Relaxed structures from a DFT study of the Si vacancy at the C core of the Lomer edge dislocation in SiC (F-43m)

They can include metastable forms and reference structures, such as a clean host or a free molecule. Learned potentials proposed many of the starting structures, and made any amorphous part.

The defect in the dipole's cell (C280Si279), relaxed in r2SCAN:
559
Lattice="15.3561 -15.482 -1.5404 15.3562 15.482 1.5401 0 0 12.3218" pbc="T T T"
Si 15.167 -13.819 0
C 13.711 -12.657 0
C 16.88 -12.73 0
Si 15.721 -9.401 0
Si 18.807 -9.45 0
Si 12.718 -9.307 0
Si 9.732 -9.165 0
C 20.419 -8.364 0
C 14.261 -8.258 0
C 17.295 -8.31 0
C 8.193 -8.163 0
C 11.271 -8.175 0
Si 6.647 -5.145 0
Si 9.725 -5.143 0
Si 12.735 -5.056 0
Si 15.73 -4.984 0
Si 18.818 -4.955 0
Si 21.963 -4.895 -0.001
Si 25.118 -4.897 -0.001
C 8.185 -4.16 0
C 5.174 -4.045 0.001
C 11.197 -4.042 0.001
C 14.167 -3.895 0
C 17.217 -3.86 0
C 20.339 -3.801 -0.001
C 26.744 -3.809 -0.001
C 23.539 -3.712 -0.001
Si 7.028 -1.025 0.001
Si 9.334 -1.025 0.001
Si 4.152 -0.669 0.001
Si 12.206 -0.667 0.001
Si 1.085 -0.575 0.004
Si 15.267 -0.576 0.001
Si 18.374 -0.514 0.003
Si 28.675 -0.504 0.01
Si 21.54 -0.38 0.002
Si 25.507 -0.405 -0.002
C 15.007 -14.908 1.54
Si 14.008 -11.571 1.534
Si 17.078 -11.637 1.538
C 18.73 -10.568 1.539
C 15.62 -10.498 1.537
C 12.635 -10.367 1.535
Si 8.189 -7.159 1.544
Si 11.272 -7.163 1.545
Si 14.279 -7.188 1.54
Si 17.314 -7.196 1.539
Si 20.427 -7.215 1.54
Si 23.541 -7.222 1.54
C 6.641 -6.158 1.541
C 9.734 -6.154 1.543
C 12.778 -6.1 1.542
C 15.782 -6.079 1.54
C 18.86 -6.082 1.54
C 21.984 -6.05 1.54
Si 8.183 -3.159 1.541
Si 5.242 -3.003 1.54
Si 11.123 -3.001 1.541
Si 14.045 -2.811 1.54
Si 17.102 -2.757 1.54
Si 20.257 -2.679 1.54
Si 26.817 -2.686 1.54
Si 23.536 -2.559 1.54
C 6.764 -2.035 1.54
C 9.6 -2.034 1.541
C 3.913 -1.751 1.54
C 12.449 -1.748 1.54
C 15.474 -1.664 1.54
C 18.569 -1.615 1.54
C 28.498 -1.614 1.54
C 21.771 -1.494 1.54
C 25.292 -1.509 1.54
Si 6.199 1.438 1.54
Si 10.154 1.44 1.54
Si 2.981 1.599 1.54
Si 13.361 1.601 1.54
Si 16.49 1.661 1.54
Si 19.599 1.75 1.54
Si 27.268 1.766 1.54
Si 22.67 2.046 1.54
C 8.182 2.412 1.54
C 4.737 2.655 1.54
C 11.616 2.656 1.54
C 14.812 2.753 1.54
C 17.924 2.815 1.54
C 20.967 2.995 1.54
C 25.897 3.124 1.54
C 24.129 3.233 1.54
Si 6.612 5.935 1.54
Si 9.756 5.935 1.54
Si 12.919 6.031 1.54
Si 16.011 6.075 1.54
Si 19.029 6.151 1.54
Si 22.038 6.273 1.54
C 8.184 7.097 1.54
C 11.307 7.116 1.54
C 14.436 7.166 1.54
C 17.482 7.207 1.54
C 20.49 7.269 1.54
Si 18.998 10.415 1.541
Si 12.91 10.521 1.54
Si 15.999 10.491 1.541
C 14.509 11.618 1.542
C 17.562 11.578 1.541
Si 15.281 -13.821 3.079
C 13.884 -12.655 3.079
C 16.939 -12.727 3.08
Si 15.725 -9.4 3.077
Si 18.81 -9.449 3.079
Si 12.718 -9.309 3.08
Si 9.729 -9.16 3.104
C 20.42 -8.364 3.079
C 14.262 -8.26 3.078
C 17.297 -8.31 3.078
C 8.187 -8.164 3.089
C 11.272 -8.174 3.092
Si 6.646 -5.145 3.081
Si 9.724 -5.142 3.083
Si 12.735 -5.055 3.082
Si 15.73 -4.984 3.08
Si 18.818 -4.955 3.08
Si 21.963 -4.895 3.081
Si 25.118 -4.897 3.081
C 8.184 -4.16 3.081
C 5.173 -4.045 3.08
C 11.197 -4.042 3.081
C 14.167 -3.894 3.081
C 17.217 -3.86 3.08
C 20.339 -3.801 3.081
C 26.743 -3.809 3.081
C 23.539 -3.712 3.082
Si 7.028 -1.024 3.08
Si 9.333 -1.025 3.08
Si 4.151 -0.669 3.079
Si 12.206 -0.667 3.08
Si 1.085 -0.576 3.077
Si 15.267 -0.576 3.079
Si 18.374 -0.514 3.077
Si 28.675 -0.504 3.07
Si 21.54 -0.38 3.079
Si 25.507 -0.405 3.082
C 5.873 0.382 3.081
C 10.485 0.383 3.08
C 2.761 0.516 3.08
C 13.593 0.519 3.08
C 16.692 0.576 3.081
C 19.798 0.659 3.083
C 27.225 0.66 3.083
C 22.775 1.012 3.123
Si 8.182 3.573 3.08
Si 4.881 3.758 3.079
Si 11.482 3.759 3.08
Si 14.639 3.845 3.079
Si 17.71 3.906 3.076
Si 20.69 4.072 3.062
Si 26.413 4.131 3.078
Si 23.649 4.269 3.065
C 6.582 4.774 3.08
C 9.783 4.775 3.08
C 12.992 4.913 3.08
C 16.106 4.981 3.078
C 19.116 5.085 3.07
C 22.09 5.238 3.057
C 25.082 5.353 3.113
Si 11.3 8.265 3.08
Si 14.417 8.279 3.08
Si 17.458 8.281 3.078
Si 20.473 8.297 3.077
C 9.742 9.43 3.08
C 12.869 9.393 3.08
C 15.951 9.393 3.08
C 18.963 9.364 3.079
Si 14.616 12.724 3.08
Si 17.676 12.666 3.08
C 16.243 13.814 3.08
C 24.25 0.88 3.321
C 15.049 -14.908 4.621
Si 14.056 -11.564 4.619
Si 17.104 -11.633 4.62
C 18.743 -10.565 4.62
C 15.647 -10.49 4.62
C 12.667 -10.366 4.62
Si 8.184 -7.159 4.626
Si 11.274 -7.16 4.627
Si 14.28 -7.188 4.62
Si 17.316 -7.196 4.62
Si 20.428 -7.215 4.62
Si 23.541 -7.222 4.621
C 6.637 -6.158 4.623
C 9.733 -6.155 4.624
C 12.779 -6.098 4.624
C 15.783 -6.079 4.62
C 18.861 -6.082 4.62
C 21.984 -6.051 4.621
Si 8.183 -3.158 4.62
Si 5.242 -3.003 4.62
Si 11.124 -3 4.62
Si 14.046 -2.81 4.62
Si 17.102 -2.756 4.62
Si 20.261 -2.676 4.622
Si 26.826 -2.69 4.626
Si 23.545 -2.558 4.625
C 6.765 -2.035 4.62
C 9.6 -2.034 4.62
C 3.916 -1.75 4.62
C 12.449 -1.747 4.62
C 15.473 -1.663 4.619
C 18.569 -1.612 4.619
C 28.506 -1.611 4.615
C 21.778 -1.492 4.622
C 25.312 -1.52 4.635
Si 6.215 1.439 4.62
Si 10.147 1.44 4.62
Si 3.021 1.599 4.62
Si 13.342 1.601 4.62
Si 16.438 1.661 4.62
Si 19.461 1.752 4.62
Si 27.614 1.755 4.617
Si 22.267 2.089 4.623
Si 24.833 2.075 4.64
C 8.183 2.409 4.62
C 4.758 2.655 4.62
C 11.606 2.655 4.621
C 14.782 2.755 4.621
C 17.84 2.824 4.621
C 20.72 3.045 4.62
C 26.371 3.059 4.616
C 23.559 3.321 4.618
Si 6.613 5.935 4.62
Si 9.755 5.935 4.62
Si 12.916 6.031 4.62
Si 16.006 6.076 4.618
Si 19.024 6.15 4.612
Si 22.036 6.264 4.609
C 8.184 7.097 4.62
C 11.305 7.116 4.62
C 14.433 7.167 4.619
C 17.478 7.207 4.615
C 20.487 7.264 4.61
Si 18.997 10.414 4.619
Si 12.91 10.521 4.62
Si 15.998 10.491 4.619
C 14.509 11.618 4.619
C 17.562 11.577 4.619
Si 15.298 -13.821 6.161
C 13.902 -12.651 6.161
C 16.951 -12.725 6.161
Si 15.734 -9.397 6.161
Si 18.815 -9.447 6.161
Si 12.729 -9.309 6.161
Si 9.727 -9.191 6.161
C 20.423 -8.363 6.161
C 14.268 -8.257 6.161
C 17.302 -8.307 6.161
C 8.187 -8.178 6.161
C 11.268 -8.19 6.161
Si 6.643 -5.143 6.161
Si 9.724 -5.139 6.161
Si 12.737 -5.052 6.161
Si 15.73 -4.984 6.161
Si 18.818 -4.955 6.161
Si 21.964 -4.896 6.162
Si 25.121 -4.899 6.162
C 8.182 -4.159 6.161
C 5.171 -4.045 6.16
C 11.197 -4.04 6.16
C 14.169 -3.892 6.16
C 17.217 -3.86 6.16
C 20.34 -3.801 6.162
C 26.749 -3.813 6.164
C 23.542 -3.713 6.163
Si 7.031 -1.027 6.161
Si 9.334 -1.027 6.161
Si 4.163 -0.671 6.161
Si 12.203 -0.668 6.161
Si 1.11 -0.582 6.16
Si 15.259 -0.578 6.161
Si 18.365 -0.518 6.161
Si 28.717 -0.519 6.159
Si 21.558 -0.373 6.16
Si 25.53 -0.384 6.163
C 5.883 0.383 6.161
C 10.482 0.384 6.161
C 2.781 0.517 6.161
C 13.586 0.52 6.161
C 16.677 0.577 6.161
C 19.774 0.669 6.162
C 27.311 0.67 6.161
C 22.738 1.061 6.165
C 24.358 1.054 6.184
Si 8.183 3.573 6.16
Si 4.892 3.759 6.16
Si 11.475 3.759 6.161
Si 14.622 3.848 6.161
Si 17.674 3.914 6.16
Si 20.623 4.1 6.16
Si 26.471 4.109 6.16
Si 23.553 4.29 6.159
C 6.587 4.776 6.16
C 9.78 4.776 6.161
C 12.982 4.916 6.161
C 16.083 4.988 6.16
C 19.069 5.106 6.16
C 22.025 5.271 6.158
C 25.073 5.285 6.163
Si 11.3 8.265 6.16
Si 14.415 8.279 6.16
Si 17.455 8.28 6.157
Si 20.47 8.293 6.156
C 9.742 9.43 6.161
C 12.869 9.393 6.16
C 15.949 9.393 6.158
C 18.961 9.362 6.157
Si 14.62 12.725 6.157
Si 17.679 12.665 6.159
C 16.249 13.814 6.158
C 15.049 -14.907 7.701
Si 14.056 -11.564 7.703
Si 17.104 -11.633 7.702
C 18.743 -10.565 7.702
C 15.647 -10.49 7.702
C 12.667 -10.366 7.702
Si 8.184 -7.158 7.696
Si 11.274 -7.16 7.695
Si 14.28 -7.188 7.702
Si 17.316 -7.196 7.702
Si 20.428 -7.215 7.702
Si 23.541 -7.223 7.702
C 6.637 -6.158 7.699
C 9.733 -6.154 7.698
C 12.779 -6.098 7.698
C 15.784 -6.078 7.702
C 18.862 -6.082 7.702
C 21.984 -6.051 7.702
Si 8.184 -3.159 7.701
Si 5.245 -3.004 7.701
Si 11.124 -3 7.701
Si 14.045 -2.811 7.701
Si 17.1 -2.758 7.701
Si 20.26 -2.675 7.701
Si 26.828 -2.685 7.701
Si 23.544 -2.556 7.701
C 6.766 -2.035 7.701
C 9.601 -2.035 7.701
C 3.92 -1.752 7.701
C 12.449 -1.747 7.701
C 15.471 -1.664 7.701
C 18.566 -1.614 7.701
C 28.518 -1.618 7.701
C 21.778 -1.489 7.701
C 25.313 -1.5 7.701
Si 6.221 1.439 7.701
Si 10.145 1.44 7.701
Si 3.031 1.599 7.701
Si 13.337 1.601 7.701
Si 16.43 1.662 7.701
Si 19.45 1.756 7.701
Si 27.639 1.758 7.701
Si 22.263 2.086 7.701
Si 24.836 2.086 7.701
C 8.184 2.409 7.701
C 4.764 2.656 7.701
C 11.603 2.656 7.701
C 14.775 2.757 7.701
C 17.829 2.828 7.701
C 20.711 3.048 7.701
C 26.383 3.055 7.701
C 23.55 3.325 7.701
Si 6.615 5.936 7.701
Si 9.754 5.936 7.701
Si 12.912 6.032 7.701
Si 15.996 6.08 7.701
Si 19.005 6.162 7.701
Si 22.012 6.279 7.701
C 8.185 7.098 7.701
C 11.303 7.117 7.701
C 14.428 7.169 7.701
C 17.465 7.215 7.701
C 20.47 7.276 7.701
Si 18.999 10.411 7.7
Si 12.913 10.518 7.702
Si 16 10.489 7.7
C 14.512 11.617 7.699
C 17.564 11.575 7.7
Si 15.281 -13.821 9.242
C 13.884 -12.655 9.243
C 16.939 -12.727 9.242
Si 15.725 -9.4 9.245
Si 18.81 -9.449 9.243
Si 12.718 -9.309 9.242
Si 9.729 -9.159 9.218
C 20.42 -8.364 9.242
C 14.262 -8.259 9.243
C 17.297 -8.31 9.243
C 8.187 -8.164 9.233
C 11.273 -8.174 9.23
Si 6.646 -5.145 9.241
Si 9.725 -5.142 9.239
Si 12.735 -5.055 9.24
Si 15.73 -4.984 9.242
Si 18.818 -4.954 9.242
Si 21.964 -4.895 9.241
Si 25.121 -4.898 9.24
C 8.184 -4.16 9.241
C 5.174 -4.045 9.242
C 11.197 -4.042 9.241
C 14.167 -3.894 9.241
C 17.217 -3.859 9.242
C 20.34 -3.8 9.241
C 26.749 -3.813 9.238
C 23.542 -3.713 9.239
Si 7.032 -1.027 9.242
Si 9.334 -1.027 9.242
Si 4.164 -0.671 9.242
Si 12.203 -0.668 9.242
Si 1.11 -0.582 9.242
Si 15.259 -0.578 9.242
Si 18.365 -0.518 9.242
Si 28.717 -0.519 9.243
Si 21.558 -0.372 9.242
Si 25.529 -0.384 9.24
C 5.883 0.382 9.242
C 10.482 0.383 9.242
C 2.781 0.517 9.242
C 13.585 0.52 9.242
C 16.677 0.577 9.241
C 19.774 0.669 9.241
C 27.311 0.67 9.241
C 22.738 1.061 9.237
C 24.358 1.054 9.218
Si 8.184 3.573 9.242
Si 4.892 3.759 9.242
Si 11.475 3.759 9.242
Si 14.622 3.848 9.242
Si 17.674 3.915 9.242
Si 20.623 4.1 9.243
Si 26.471 4.109 9.242
Si 23.553 4.291 9.243
C 6.587 4.775 9.242
C 9.78 4.775 9.242
C 12.982 4.916 9.242
C 16.083 4.988 9.242
C 19.069 5.106 9.242
C 22.025 5.271 9.244
C 25.073 5.285 9.239
Si 11.301 8.264 9.242
Si 14.416 8.278 9.243
Si 17.455 8.281 9.245
Si 20.47 8.294 9.246
C 9.743 9.428 9.242
C 12.871 9.391 9.242
C 15.95 9.395 9.244
C 18.961 9.363 9.245
Si 14.628 12.719 9.242
Si 17.684 12.662 9.241
C 16.257 13.811 9.241
C 15.007 -14.907 10.782
Si 14.008 -11.571 10.788
Si 17.078 -11.637 10.784
C 18.73 -10.568 10.783
C 15.62 -10.498 10.785
C 12.635 -10.367 10.787
Si 8.189 -7.159 10.778
Si 11.272 -7.163 10.777
Si 14.279 -7.188 10.782
Si 17.314 -7.196 10.782
Si 20.427 -7.215 10.782
Si 23.541 -7.222 10.782
C 6.641 -6.158 10.781
C 9.735 -6.154 10.78
C 12.778 -6.099 10.78
C 15.782 -6.078 10.782
C 18.861 -6.082 10.782
C 21.984 -6.051 10.781
Si 8.184 -3.159 10.782
Si 5.244 -3.003 10.783
Si 11.124 -3.001 10.782
Si 14.045 -2.811 10.782
Si 17.102 -2.756 10.783
Si 20.26 -2.675 10.78
Si 26.826 -2.69 10.776
Si 23.545 -2.558 10.777
C 6.766 -2.035 10.782
C 9.601 -2.035 10.782
C 3.917 -1.75 10.783
C 12.449 -1.748 10.782
C 15.473 -1.664 10.783
C 18.569 -1.612 10.783
C 28.506 -1.61 10.787
C 21.778 -1.492 10.78
C 25.312 -1.52 10.768
Si 6.215 1.439 10.782
Si 10.147 1.44 10.782
Si 3.021 1.599 10.782
Si 13.342 1.601 10.782
Si 16.438 1.661 10.782
Si 19.461 1.752 10.782
Si 27.614 1.755 10.785
Si 22.267 2.089 10.779
Si 24.833 2.075 10.762
C 8.183 2.409 10.782
C 4.758 2.655 10.782
C 11.606 2.655 10.782
C 14.782 2.755 10.782
C 17.84 2.824 10.781
C 20.72 3.045 10.782
C 26.371 3.059 10.786
C 23.559 3.322 10.784
Si 6.613 5.935 10.783
Si 9.755 5.935 10.782
Si 12.917 6.031 10.783
Si 16.006 6.076 10.785
Si 19.024 6.15 10.791
Si 22.036 6.265 10.793
C 8.184 7.097 10.782
C 11.306 7.116 10.783
C 14.434 7.166 10.784
C 17.478 7.208 10.787
C 20.487 7.264 10.792
Si 18.998 10.414 10.784
Si 12.913 10.519 10.781
Si 16 10.491 10.784
C 14.512 11.618 10.785
C 17.564 11.577 10.784
C 24.25 0.88 12.081
C 5.874 0.382 12.322
C 10.485 0.383 12.322
C 2.762 0.516 12.322
C 13.593 0.519 12.322
C 16.691 0.575 12.321
C 19.798 0.659 12.32
C 27.225 0.66 12.32
C 22.775 1.012 12.279
Si 8.182 3.573 12.323
Si 4.881 3.758 12.323
Si 11.482 3.759 12.322
Si 14.639 3.845 12.323
Si 17.711 3.906 12.326
Si 20.69 4.072 12.34
Si 26.413 4.131 12.324
Si 23.649 4.269 12.337
C 6.582 4.774 12.323
C 9.783 4.775 12.322
C 12.992 4.913 12.323
C 16.106 4.981 12.324
C 19.116 5.085 12.332
C 22.09 5.238 12.345
C 25.082 5.354 12.289
Si 11.301 8.265 12.322
Si 14.417 8.279 12.323
Si 17.458 8.281 12.324
Si 20.473 8.298 12.325
C 9.743 9.429 12.322
C 12.87 9.393 12.323
C 15.952 9.394 12.324
C 18.963 9.364 12.324
Si 14.62 12.726 12.326
Si 17.679 12.666 12.324
C 16.249 13.815 12.325
